First-principles data

Calculations on the (111) surface of cubic silver telluride (Ag3Te) in Pm-3m, No. 221 (thickness t = 9.8 Å) with r2SCAN+SOC (remark: doubtful: it includes the strain energy of another functional's geometry) yield a surface energy of 0.41 J/m². Calculations on the AlB2-type CrB2 (10-11) surface (thickness t = 5.8 Å) with TM (remark: doubtful: it includes the strain energy of another functional's geometry) yield a surface energy of 2.10 J/m². With PBEsol+D3, we obtain for the (010) surface of orthorhombic rubidium tin chloride (RbSnCl3) in Amm2, No. 38 (thickness t = 15.2 Å) (remark: doubtful: it includes the strain energy of another functional's geometry) a surface energy of 0.11 J/m². With PBEsol, we obtain for the monoclinic TaSiC2 (010) surface in Cm, No. 8 (thickness t = 4.9 Å) a surface energy of 2.10 J/m².